rhombohedral AlGeTe in R-3m, #166
functional: DFT-HSE06
computed direct band gap: 1.30 eV
computed band gap with SOC: 1.23 eV